Simulation summary

With r²SCAN+U, scaled to measurement, we obtain for MgBeAlF7 (Cmce) a Mn²⁺ emission energy (r2SCAN+U) of 2.19 eV.
Calculations on the HgBe3Te4(111) surface (I-42m) with r2SCAN meta-GGA (remark: may be polar) yield a specific surface energy of 0.50 J/m².
With r²SCAN+rVV10, we obtain for TaW2In (P4/nmm) a magnetic moment per atom of 0.00 μ_B/atom.
With HSE06 hybrid DFT, we obtain for beta-Ga2Se3 (Cc) a Nv*K* for holes (HSE06) of 1.7, a HSE06 hole effective mass along the lightest direction of 0.27 m_e, a HSE06-calculated hole mass mh along the highest-mass direction of 3.22 m_e, a smallest HSE06 direct gap between the top two valence bands near the band edge of 0.19 eV, an assured hole Fermi surface complexity factor (HSE06) of 1.7 and an assured hole density-of-states effective mass (HSE06) of 0.88 m_e.
With r2SCAN meta-GGA, we obtain for Sc2O3 (Pbcn) a K0 of 193 GPa. When Sc2O3 (Ia-3) is measured, the bulk modulus is 154 GPa.
Calculations on Y5AlSi6O21 (P1) with PBE0 yield a cell volume per atom of 12.2 A^3/atom.
Calculations on Ru2VGa (Fm-3m) with r2SCAN meta-GGA yield a K0 of 261 GPa.
Calculations on TiPd12 (Im-3) with RPBE (remark: +1.67 eV and +1.87 eV on other faces) yield a RPBE-calculated ΔE_ads(O) − ΔE_ads(CO) of 2.23 eV.